HSE06 with spin-orbit coupling predicts that monoclinic Ag$_2$HgSe$_3$SnTe (Cm, #8) has a single-axis share of the spin texture at the conduction band minimum in HSE06 of 99 %, a conduction-band-edge spin splitting calculated with HSE06 of 46 meV, an energy gap E$_g$ from the HSE06 hybrid functional with spin–orbit interaction of 0.10 eV, a uniaxial share of the spin texture around the valence band maximum, calculated with HSE06 of 96 %, a VBM spin splitting (HSE06) of 36 meV and a linear spin-splitting coefficient at the valence band maximum (HSE06) of 2.64 eV Å.
HSE06 with spin-orbit coupling gives stannite Cu$_2$GeHgTe$_4$ (I$\bar{4}$2m, #121) a single-axis share of the spin texture at the conduction band minimum in HSE06 of 50 %, an overall weight of one spin axis in the CB-edge spin texture with the HSE06 hybrid functional of 50 %, a ΔE$_{valley}$ (VBM, HSE06) of 0.000 meV and an offset of the smallest direct gap above the band gap from the HSE06 hybrid functional with spin-orbit interaction of 0.00 eV.